Simulation summary

formula  system  theory  remark  shortest oxygen–ruthenium distance, from the molecule to the surface [Å]  shortest hydrogen–oxygen distance, from the molecule to the surface [Å]  maximum relative elongation of the molecule's O–H bonds on adsorption [%]  net molecular charge in the adsorbed state (Bader partitioning) [e]
disordered RuO₂/Ru(0001) with 3.8 OH nm⁻², a stand-in for ruthenium's native oxide  H2O adsorbed on a full inhibitor layer of butanethiol (bound by BuSH + OH* → C4H9S* + H2O; 3.8 per nm²), 1.57 nm² surface unit cell  r2SCAN+rVV10  its electronic state is in doubt; one patch of a glass that a learned potential made  2.12  1.56  6  0.07